Task: estimate the G0W0 from r²SCAN result for V5Ge3 [I4/mcm].
Answer: τe at 2 eV (G₀W₀) 4.3 fs, electron inelastic mean free path λ at 2 eV in the G0W0 approximation 0.5 nm, electron inelastic mean free path λ at 5 eV in the G0W0 approximation 0.3 nm, τh at 2 eV (G₀W₀) 4.5 fs and hole λ_inel (2 eV, G₀W₀) 0.69 nm

Q: What does r²SCAN+rVV10 give for hcp Sc [P63/mmc]?
A: The site magnetic moment (max.) is 0.45 μ_B, the μ_0M_s is 0.32 T, the spin polarization ratio at the Fermi energy (absolute value) is 16 % and the energy of the lowest non-ferromagnetic order relative to the ferromagnetic state is 13 meV per magnetic atom.

Task: estimate the r²SCAN+rVV10 result for the Ru-In compound RuIn3 [P42/mnm].
Answer: enthalpy of formation -0.23 eV atom⁻¹

Task: estimate the r2SCAN result for Nb3AuAl3 [Cmcm].
Answer: rms electron velocity at the Fermi level 3.68 10⁵ m/s, plasma frequency ωp along a 2.82 eV, unscreened plasma frequency along b 2.32 eV and c-axis plasma frequency 3.40 eV

Q: What does r²SCAN+rVV10 give for ordered Mg0.6Hg0.4Se [I-4m2]?
A: The mean atomic volume is 27.1 Å^3/atom.

Task: estimate the Boltzmann equation in r²SCAN result for MgMnTe2 [P-4m2].
Answer: mean relative phonon linewidth at 300 K (r2SCAN) 1.0 %

Q: What does r2SCAN give for Cu2ZnGeSe2S2 [Pmn21] (gap: HSE06, wavelength: 589, thickness: 500)?
A: The calculated Kane energy at the minimum direct band gap is 1.15 eV.

Q: What does r2SCAN give for the (10-10) surface of Nb-Fe-Co compound Nb2Fe3Co [P63/mmc]?
A: The vacuum work function is 4.27 eV.

Task: estimate the PBEsol result for the barium niobium oxide Ba5Nb3O13 [P63/m] (remark: without LO-TO splitting).
Answer: highest optical phonon frequency at Γ 827 1/cm

Q: What does Eliashberg theory (on r²SCAN's linear response, with PBEsol's spin-orbit correction) give for La4Pt3Ag [Pmm2] (spin-orbit: if heavy)?
A: The coherence length ξ of the defect-free superconductor from r2SCAN, with any correction for spin-orbit interaction is 836 nm and the r2SCAN λ⟨ω²⟩ with spin-orbit correction where applied is 45 meV².

Q: What does r2SCAN give for PrLuO3 perovskite?
A: The lattice thermal conductivity along the most conductive direction at 300 K (BTE, r2SCAN) is 2.74 W/m-K.

Task: estimate the r2SCAN result for the cesium indium oxide CsIn3O5 [Pnma].
Answer: bulk elastic modulus 88 GPa

Q: What does r²SCAN+U+rVV10 give for the scandium titanium oxide Sc2TiO5 [Cmcm]?
A: The mean atomic volume is 12.4 Å^3/atom.

Q: What does r2SCAN give for the (110) surface of cadmium aluminum oxide CdAl4O7 [C2/c]?
A: The E_surf is 1.57 J/m2.

Q: What does r2SCAN give for MgZr2Cd [P4mm] (remark: the magnetic order is undecided)?
A: The net magnetization is 0.03 μB/atom.

Q: What does r²SCAN+U give for the sodium iron oxide Na17Fe5O16 [Cm]?
A: The ρ_calc is 2.86 g/cm3 and the decomposition energy (negative if stable) is 19 meV/atom.

Task: estimate the r2SCAN result for the (0001) surface of silver vanadium sulfide AgVS2 [P63/mmc].
Answer: E_surf 0.71 J/m2

Task: estimate the r2SCAN result for the Ir-Ag compound IrAg7 [Fm-3m].
Answer: mean atomic volume 16.7 Å^3/atom

Q: What does r²SCAN, from the Fermi surface give for the platinum germanide PtGe2 [Pnnm]?
A: The average unscreened plasma frequency is 4.30 eV.

Task: estimate the the Boltzmann equation for a metal (on r²SCAN's electron-phonon coupling, with PBEsol's spin-orbit correction) result for the Hf-Pd compound Hf2Pd [I4/mmm].
Answer: electron λ_mfp (300 K, r2SCAN, any SOC correction applied) 7.7 nm, phonon-limited electrical resistivity at 300 K (r2SCAN, including any spin-orbit correction) 18.07 micro-ohm cm, r2SCAN square-wire resistivity ρ (w = 8 nm, T = 300 K, any SOC correction included) 31.3 micro-ohm cm, r2SCAN Drude scattering time τ of electrons at 300 K, including any SOC correction 12.5 fs, ratio of the largest to the smallest principal resistivity 1.23 and ρph(300 K) along the most conductive axis 16.94 micro-ohm cm

Task: estimate the r2SCAN result for CaIr4Si3 [P4/mmm].
Answer: ρ_calc 11.69 g/cm3, decomposition energy (negative if stable) 37 meV/atom, energy of cohesion 6.41 eV atom⁻¹ and density of states at the Fermi level 0.33 per eV per atom

Task: estimate the strained cells' stresses (r²SCAN+rVV10) result for Bi2Se2S [R-3m].
Answer: longitudinal elastic stiffness given to AMSET 62 GPa

Task: estimate the r2SCAN result for chalcopyrite MgSnP2.
Answer: enthalpy of formation -0.41 eV atom⁻¹

Task: estimate the HSE06, with r²SCAN's spin-orbit correction result for the sodium uranium oxide Na2UO4 [Pbam].
Answer: calculated bandgap of the photodiode absorber 3.58 eV